Formula  Symmetry  System  Functional  Remark  Formation energy E_f [eV]
NbMoTe4  P-6m2  neutral Mo_i, 24-atom host supercell, chemical potentials taken from the elemental phases  r2SCAN+SOC  doubtful: it includes the strain energy of another functional's geometry  1.54